- unsupported (011) nanosheet comprising 4 cationic layers of orthorhombic Pca21-Hf0.5Zr0.5O2, c-axis polarization, alternating hafnium and zirconium planes, uptake of 1 OH⁻ per 37 Å² on the positive face and as many H⁺ on the negative face: one-shot HSE06 on r2SCAN+rVV10 orbitals and geometries (remark: not checked against measurements; sensitive to the arrangement of H) Δ(E_vac − E_VBM) relative to the bare film (bulk VBM, mean of the two faces) 0.20 eV
- rutile GeO2 (P42/mnm): DFT-HSE06 on-site force constant of O along the softest direction 7.9 eV/Å², intermediate principal on-site spring constant k_mid of oxygen 22.5 eV/Å², on-site IFC of O (stiffest axis) 30.4 eV/Å²
- interstitial oxygen in amorphous indium gallium oxide (In:Ga = 1:5), where at net charge 0 the defect is a peroxide dumbbell, its two O ends bound to Ga at 1.91/2.07 Å and 1.98/2.29 Å respectively: HISS (remark: a learned potential made the glass; not checked against measurements, and a related check on crystals missed; a single hole may be bound too weakly; one site in one model) effective two-electron correlation energy (U_eff) -0.40 eV
- bare Mo(110) slab, reaction Mo(cht)(CO)3 → Mo(cht)(CO)2* + CO* (Mo(cht)(CO)3 = tricarbonyl(cycloheptatriene)molybdenum) at a full inhibitor layer of aniline (bound by aniline → C6H6N* + ½ H2; 2.6 per nm²), lateral cell area 1.54 nm², under 10 Pa of gas: transition-state theory on r2SCAN+rVV10 (remark: not checked against measurements; a higher saddle may lie on the way; from a constrained structure, not a true saddle; with estimated vibrations) Arrhenius activation energy of the reaction from the adsorbed state at 250 °C 1.75 eV, log10 of the forward prefactor in s⁻¹ at 250 °C, with the adsorbed state as the initial state 9.7, log10(k/s⁻¹) from the adsorbed state at 250 °C -7.2, log10 of the back-reaction rate constant in s⁻¹ at 250 °C -2.4, log10 of the reactive sticking coefficient at 250 °C -19.0
- vacancy-compensated antipolar Pbca-ZrO2 (3.12 cation% Y, 3.12 cation% Sc, 1.56% of O sites vacant), no applied stress, one SQS realization with cell contents Zr30YScO63: DFT-PBEsol (remark: not checked against measurements) total energy relative to the ferroelectric orthorhombic phase (Pca21) -7.3 meV per formula unit
- Ta(NH2)F2 adsorbed on the nitrogen-terminated (10-11) face of epsilon-phase TaN: r2SCAN+rVV10//rev-vdW-DF2 (remark: the same calculation in rev-vdW-DF2 missed its lab check) ΔE_form (ref. Ta(s), HF(g), NH3(g), H2(g)) -5.81 eV
- HfCl4 adsorbed on a freestanding MoS2 monolayer with one S vacancy per 16 top-layer S sites, undissociated, 0.72 molecules/nm²: rev-vdW-DF2//r2SCAN+rVV10 (remark: not checked against measurements) E_slab+ads − E_slab − E_ads,free -0.48 eV
- Pt(MeCp)(CH3)2 adsorbed on Si-terminated PtSi(011) (axes b < a < c): rev-vdW-DF2 sum of net atomic Bader charges over the adsorbate -1.11 e, work-function difference between the surface with and without the adsorbate, one adsorbate per 1.58 nm² -0.58 eV, maximum harmonic vibrational wavenumber of the adsorbate 3081 cm-1
- Hf0.5Zr0.5O2 in the polar orthorhombic Pca2_1 structure with Gd replacing 3.12% and Ga replacing 3.12% of the cations, charge-balanced by vacancies on 1.56% of the O sites, no applied stress, one SQS realization with cell contents Hf15Zr15GdGaO63: DFT-PBEsol (remark: not checked against measurements) BH 208 GPa, GH 96 GPa
- gas-phase reaction Hf(CH2SiMe3)(NMe2)3 → Hf(NMe2)3 + CH2SiMe3: CCSD(T)//PBE0-D3(BJ) (remark: not checked against measurements) bond dissociation enthalpy at 298 K 347.2 kJ/mol
- cadmium at the Σ9 (221)[1-10] symmetric tilt grain boundary in fcc aluminum, 0.96 nm² per solute atom: DFT-PBEsol (remark: the same calculation in r2SCAN missed its lab check) lowest segregation energy, referenced to a substitutional site in bulk Al (negative values favour segregation) -0.23 eV
- interstitial O2 molecule in a-InZnO with In:Zn = 5:1, at the edge of a void, where it stays an S = 1 O2 molecule at net charge 0, neither O attached to a metal, electron chemical potential at the CBM, O2 gas reservoir: DFT-HSE06 (remark: a learned potential made the glass; not checked against measurements, and a related check on crystals missed; without dispersion; one site in one model; includes a lasting rearrangement of the glass) E_form, charge state -2 0.79 eV
- MgO (Fm-3m), interstitial N, charge -1, no free-carrier scattering: HSE06 (partly with r2SCAN force constants) + T-matrix and Boltzmann transport (remark: the same calculation in r2SCAN missed its lab check on dopants that give free carriers; the defect's scattering is probably a little low) critical defect concentration for a 10% drop in κL at 300 K 2.5e+19 per cm³, critical defect concentration for a 50% drop in κL at 300 K 3.5e+20 per cm³
- gaseous WF4Cl⁻, triplet, anion of: chlorotetrafluorotungsten: r2SCAN-D4//ωB97X-D3(BJ) (remark: the singlet is spin-contaminated, so the true gap is probably about twice this) singlet–triplet electronic energy gap (ES − ET) 0.22 eV
- gas-phase reaction CH3CH2OH + SiF(OSiH3)3 → HF + Si(OSiH3)3(OCH2CH3), second reactant: a molecular model of a fluoride; surface modeled: silica: ωB97M-V//ωB97X-D3(BJ) Eckart transmission coefficient for the highest-energy transition state at 100 °C 1.1, Eckart transmission coefficient for the highest-energy transition state at 200 °C 1.1, Eckart transmission coefficient for the highest-energy transition state at 300 °C 1, Eckart transmission coefficient for the highest-energy transition state at 400 °C 1
- a 2-atom Nb cluster on Ru(0001), lowest flat-lying form: r2SCAN+rVV10 r_min(Nb-Nb) within the cluster 3.20 Å, minimum distance to surface Ru atoms 2.32 Å, Q_Bader of the cluster 1.60 e, Hirshfeld-partitioned net spin moment on the supported cluster 0.0 Bohr magnetons, binding energy of the cluster to the surface, relative to the free cluster in the same frozen geometry (positive if bound) 12.33 eV
- GaCl2⁺ + NH3 + 2e⁻ channel in electron ionization of gas-phase GaCl2(NH3): r2SCAN-D4//ωB97X-D3(BJ) (remark: not checked against measurements) thermodynamic energy threshold E_thr at 0 K 9.24 eV
- amorphous InGaZnO4 with 6.9 OH per nm², Si atom (bonded to 2 N and 2 C) of intact adsorbed SiMe2(NMe2)2, coverage 0.86 per nm²: r2SCAN ΔSCF on r2SCAN+rVV10 geometries (remark: its lab check passed, but had no case like this; one small patch, and a learned potential made the glass; the surface is metastable, as it has a lower form; a bond of the surface opens) binding energy Eb of the silicon 2p3/2 level with respect to the vacuum level of the surface without adsorbates (calibrated to one measured line) 106.08 eV
- the gas-phase dissociative electron attachment e⁻ + HfCl4(NMe3) → HfCl4⁻ + NMe3: B2GP-PLYP-D3(BJ)//ωB97X-D3(BJ) (remark: not checked against measurements) thermodynamic energy threshold E_thr at 0 K 0.12 eV
- germanium-doped tetragonal Hf0.5Zr0.5O2 (P42/nmc) with 3.12% of cation sites taken by Ge and 1.56% of O sites empty without charge compensation, no applied stress, one SQS realization with cell contents Zr16Hf15GeO63: DFT-PBEsol (remark: not checked against measurements; the tetragonal cell is distorted, and is tetragonal only on average) shortest edge length of the pseudo-cubic unit cell 5.066 Å, pseudocubic lattice parameter bpc, with apc ≤ bpc ≤ cpc 5.073 Å, longest pseudocubic lattice parameter 5.175 Å
- α-beryllium oxide, silicon dopant on a beryllium site: DD-RSH-CAM (remark: not converged with the cell's size; the host's gap may be too wide) (2-/4-) thermodynamic transition level above the valence band edge 9.81 eV, (2-/4-) thermodynamic transition level below the conduction band edge 1.87 eV
- Ba-doped, O-deficient tetragonal ZrO2 (P42/nmc) with Ba on 6.25% of cation sites and compensating vacancies on 3.12% of O sites, -2% biaxial strain relative to the polar phase's (001) plane, lowest-energy orientation for this phase, one Zr30Ba2O62 SQS cell: DFT-r2SCAN (remark: not checked against measurements; the tetragonal cell is distorted, and is tetragonal only on average) shortest edge length of the pseudo-cubic unit cell 4.971 Å, pseudocubic lattice parameter bpc, with apc ≤ bpc ≤ cpc 5.224 Å, longest pseudocubic lattice parameter 5.307 Å
- BAs (boron arsenide) (#216), APB on (110), offset in-plane from the ideal structure, free-hole density nh = 10×10²⁰/cm³: HSE06 on r2SCAN geometries (remark: not checked against measurements; the cell has little or no gap) planar fault energy 322 mJ/m²
- the gas-phase abstraction PtCl2(CO)2 + SiCl3 → PtCl(CO)2 + SiCl4: ωB97X-D3(BJ) reaction entropy change ΔS at 298 K and a pressure of 1 bar 3.2 J/(mol K), ΔZPVE from reactants to products -2.5 kJ/mol
- reaction Ti(CH3)Cp2* → Ti(CH3)(Cp)* + (Cp)* on Si-terminated C54-TiSi2(111): r2SCAN+rVV10//rev-vdW-DF2 (remark: this method puts whole depositions too far uphill; the surface itself rearranges) energy of reaction with all species adsorbed separately 0.29 eV
- β-Si3N4(0001) slab terminated by 6.0 NH2 and 6.0 NH per square nanometer of surface, surface N atom (bonded to 2 H and Si, and to Zr of the adsorbate; 0.2 Å above the adsorbate-free surface's top heavy atom) beside the adsorbed product of the step N-H* + Zr(NMe2)4 → N-Zr(NMe2)3* + HNMe2, adsorbed at an areal density of 0.67/nm²: r2SCAN+rVV10 (remark: the product may have lower forms) length of the shortest nitrogen–hydrogen bond 1.01 Å, maximum N–H bond length 1.02 Å, bond distance R(N–Si) 1.76 Å, N–Zr bond length to the adsorbate 2.65 Å
- unsupported (100) nanosheet comprising 6 cationic layers of orthorhombic Pca21-HfO2, polar along c, each face carrying 2 H2O per 25 Å² surface cell: r2SCAN+rVV10 (remark: not checked against measurements) cation interlayer relaxation Δd_1,2 vs. bulk (counted from the surface inward, top and bottom averaged) 0.8 %, cation interlayer relaxation Δd_2,3 vs. bulk (counted from the surface inward, top and bottom averaged) 0.1 %, cation interlayer relaxation Δd_3,4 vs. bulk (counted from the surface inward, top and bottom averaged) 0.1 %
- H-terminated Si(001)-(2×1) stepped surface whose SB step edges are not rebonded, reaction Ge2H6(g) + H* → GeH3* + GeH4(g) (exchange with a surface group; the molecule's Ge atom gives one of its own H atoms to the leaving group, and takes the surface's) at a surface Si atom at a step's edge, surface cell area 4.73 nm²: RPBE//r2SCAN+rVV10 (remark: not checked against measurements) adsorption energy prior to reaction, negative for binding 0.23 eV, reaction energy ΔE, separated reactants → separated products 0.35 eV, ΔE_rxn from the separated reactants to the adsorbed products, prior to desorption 0.50 eV, desorption energy of the gaseous product -0.15 eV
- wz-GaN with a cation-site B concentration of 4.17%, (0001) film, biaxial strain ε = -2%, one Ga46B2N48 quasirandom cell, no domain walls: DFT-r2SCAN (remark: the same calculation in r2SCAN+rVV10 missed its lab check) d33,f along the film normal 0.97 pm/V
- uncoated Cu2O(111) substrate, ordered monolayer of the phosphonic acid C7H9O3P (R-PO(OH)2 → RPO3H* + H*, R = benzyl, H* on a surface anion), 4.84 molecules/nm², 3 per cell: BEEF-vdW on rev-vdW-DF2 geometries (remark: not checked against measurements; a non-stoichiometric surface may be more stable; not every molecule is bonded to the surface; protons moved, so the layer isn't quite the equation's product; includes a rearrangement of the surface) grafting energy per molecule from the vapour onto the ungrafted surface (favourable when negative) -1.53 eV
- Ba3Rh4Ge16 (I4/mmm), r2SCAN structure: DFT-r2SCAN ballistic conductance per unit area across the (001) plane 0.252 ×10¹⁵ S/m², ballistic conductance per unit area across the (100) plane 0.376 ×10¹⁵ S/m², ballistic conductance per unit area across the (110) plane 0.369 ×10¹⁵ S/m², ballistic conductance per unit area across the (101) plane 0.369 ×10¹⁵ S/m², ballistic conductance per unit area across the (111) plane 0.366 ×10¹⁵ S/m²
- the aqueous cleavage of the Si-N bond of Si(NH2)2F-NHSiH3 (a cluster model of silicon nitride) by water, 3 further explicit waters, in pure water, associative path: ωB97M-V/C-PCM//B3LYP-D4 (remark: this method missed its lab check) ΔG(separated reactants → reactant complex) at 25 °C 20.4 kJ/mol, ΔG of TS1 for Si-O bond formation at 25 °C with respect to the separate reactants 45.6 kJ/mol, free energy of intermediate 1 (adduct) at 25 °C with respect to the separated reactants 45.2 kJ/mol, Gibbs free energy of TS2 (3 H transfers) relative to the separated reactants at 25 °C 69.1 kJ/mol, G_rel of intermediate 2 (adduct, 25 °C, reference: reactants at infinite separation) -21.1 kJ/mol, G(TS3, H transfer) − G(isolated reactants) at 25 °C 33.4 kJ/mol